DFT results

## a-SiO<sub>2</sub> functionalized with OH at 4.1 groups/nm², N atom (in C4H12NSi; bonded to 2 C and Si; accepting an H bond from O) of the adsorbed product of the step O-H* + SiMe2(NMe2)2 → O-SiMe2(NMe2)* + HNMe2, coverage 0.69 per nm²
HSE06 ΔSCF on r²SCAN+rVV10 geometries results
remark: its lab check passed, but had no case like this; one small patch, and a learned potential made the glass; the surface is metastable, as it has a lower form; the product may have lower forms
core-level N 1s binding energy (from the vacuum level of the adsorbate-free surface, calibrated to one measured line): 404.66 eV

## Si<sub>3</sub>N<sub>4</sub>(0001) (β phase, NH<sub>2</sub>: 6.0 nm⁻², NH: 6.0 nm⁻²), surface N atom (bonded to H and Si, and to Ru of the adsorbate; accepting an H bond from N; 0.1 Å above the adsorbate-free surface's top heavy atom) beside the adsorbed product of the step N-H* + RuCp2 → N-Ru(C5H5)* + CpH, coverage 0.67 per nm²
HSE06 ΔSCF on r²SCAN+rVV10 geometries results
remark: its lab check passed, but had no case like this; the product may have lower forms
core-level N 1s binding energy (from the vacuum level of the adsorbate-free surface, calibrated to one measured line): 400.62 eV
core-level N 1s binding-energy shift (relative to the substrate's own line): 0.18 eV